Computed values

Q: What does SevenNet-l3i5+D3(BJ) (machine-learned potential) give for AgSO₃F in C2/m?
A: The min. optical phonon freq. at Γ (imag. as negative) is 17.02 cm⁻¹.

Q: What does PW91 give for the (001) surface plane of rocksalt AgCl (10.9 Å thick film)?
A: The VBM depth below vacuum is 5.67 eV.
As measured, AgCl (Fm-3m) has an ionisation energy of 6 eV (photoemission threshold).

Task: estimate the r2SCAN+rVV10 result for an atomically thin sheet of GeSb₂Se₄ in R3m (2 layers thick).
Answer: energy of cleavage 0.37 J/m2

Q: What does DFT (PBE) give for a neutral Ge vacancy (site 5 of 8) in Sn3Si5Ge8 in P1 (32-atom cell)?
A: The average outward displacement of the defect's nearest neighbors is -0.524 angstrom and the maximum atomic displacement in the host lattice is 2.075 angstrom.

Task: estimate the DFT (PBE) result for substitutional Rb in bcc K (substitution level 1/32).
Answer: substitutional energy 0.01 eV

Task: estimate the DFT (PBEsol) result for the (0001) surface of 4H-Ag in P63/mmc (7.3 Å film).
Answer: mean density of states in a window of roughly ±0.2 eV centred on EF 0.291 states/eV per atom

Q: What does DFT (r2SCAN) give for the (110) surface of TiMoSi4 in F222 (8.2 Å film)?
A: The mean density of states in a window of roughly ±0.2 eV centred on EF is 0.465 states/eV per atom.

Task: estimate the DFT-LDA result for Zr_Ta in TiTaCo₆ in P4/mmm (1 out of 4).
Answer: mean density of states in a window of roughly ±0.4 eV centred on EF 1.224 states/eV per atom

Q: What does DFT (PBE) give for SnSi₅Ge₅C in Pm?
A: The mean density of states in a window of roughly ±0.4 eV centred on EF is 0.132 states/eV per atom and the excess enthalpy over a mechanical mixture of Pm SnSi₅Ge₆ and Pm SnSi₅C₆ is 170.9 meV atom⁻¹.

Task: estimate the DFT (r2SCAN) result for the (110) surface of tetragonal GeS2 in I-42d (11.8 Å film).
Answer: theoretical Eg (direct) 2.381 eV

Task: estimate the optB88-vdW result for the (001) surface plane of WMo₂ in Fmmm (20.0 Å thick film).
Answer: mean density of states in a window of roughly ±0.2 eV centred on EF 0.713 states/eV per atom

Q: What does DFT-LDA give for the (11-20) surface of CsICl2 in R-3m (9.0 Å film)?
A: The theoretical electronic band gap is 1.92 eV.

Task: estimate the SevenNet-0 (machine-learned potential) result for BaSrCuO₃ in Imm2 (remark: without LO-TO splitting).
Answer: ω_max(Γ) 466 cm⁻¹

Task: estimate the DFT (PBEsol) result for Mg3CoSi2O8 in Pmc21 (remark: doubtful).
Answer: mean density of states in a window of roughly ±0.4 eV centred on EF 0.259 states/eV per atom and spin polarization near EF -99.96 %

Q: What does PBE+D3 give for tetragonal CsO₂?
A: The heat of formation is -0.87 eV per atom.
When it is measured, the formation enthalpy is -286.2 kJ/mol (single crystal, 298 K).

Task: estimate the HSE06@PBE result for an atomically thin sheet of ordered GaSe₀.₅S₀.₅ in P6₃mc (1L) (remark: doubtful).
Answer: VBM depth below vacuum 6.36 eV

Q: What does HSE06@PBE give for antifluorite Ca₂Si?
A: The theoretical Eg (direct) is 1.176 eV.
As measured, Ca2Si (Pnma) has a band gap of 0.9 eV (298 K, from conductivity slope or optical absorption edge, not stated which).

Task: estimate the PET-MAD-S 1.6 (machine-learned potential) result for the (112̄0) surface plane of RbLaS₂ in R3̄m (8.5 Å thick film).
Answer: E_surf 0.67 J/m2

Task: estimate the DFT (PBEsol) result for the (010) surface of RbCuBr3 in Pbcn (18.3 Å film) (remark: not the ground state).
Answer: spin polarization near EF -1.23 % and maximum atom-resolved spin moment 0.397 μ_B

Task: estimate the DFT-LDA result for the (010) surface of HfTiSi2 in Pmc21 (15.4 Å film).
Answer: workfunction 3.86 eV

Q: What does DFT (PBE) give for the (112̄0) surface plane of Al₂CTe in R3m (5.4 Å thick film)?
A: The E_surf is 0.67 J/m2.

Q: What does DFT (PBEsol) give for Cl_S (next to 5 Zr) in HfZr₃Si₄S₄ in I4mm (1 out of 8)?
A: The substitutional energy is 0.89 eV.

Q: What does DFT (PBE) give for PtAu in P-6m2?
A: The average vF is 7.484 10⁵ m/s.

Task: estimate the rev-vdW-DF2 result for the (010) surface of CdAs in Pbca (7.8 Å film).
Answer: VBM depth below vacuum 4.75 eV

Task: estimate the DFT (PBEsol) result for Hf_Zr in Zr₄Co₇Si₆ in Im3̄m (1 out of 8).
Answer: substitutional energy -0.01 eV

Task: estimate the DFT (PBEsol) result for the (100) surface plane of ordered AlP₀.₅As₀.₅ in Pmn2₁ (3.9 Å thick film).
Answer: mean NN distance 2.332 angstrom, slab thickness between the outermost nuclei 2.564 angstrom and closest atom–atom distance 2.297 angstrom

Q: What does PBE+D3(BJ) give for W3MoSe4Te4 in Pm?
A: The mean Te–neighbor distance (3 nearest neighbors) is 2.712 angstrom.

Task: estimate the PET-OMAD-S (machine-learned potential) result for InGa₃PBi₃ in R3m.
Answer: volume 29.8 Å³ per atom

Task: estimate the MS2 result for SnO in Pmmn (under -1.6% of biaxial strain in the (100) plane) (remark: doubtful).
Answer: mean density of states in a window of roughly ±0.4 eV centred on EF 0.054 states/eV per atom

Q: What does PET-OMAD-S (machine-learned potential) give for CaAsP₂ in C2/m?
A: The heat of formation is -0.62 eV per atom.

Task: estimate the PET-MAD-S 1.6 (machine-learned potential) result for the (010) surface of TiGeSi in Fdd2 (6.4 Å film).
Answer: E_surf 1.75 J/m2

Q: What does PET-OMAD-S (machine-learned potential) give for Al substituting for Ga (6-fold site) in alpha-Ga4GeO8 in C2/m (1 in 8)?
A: The substitutional energy is -2.91 eV.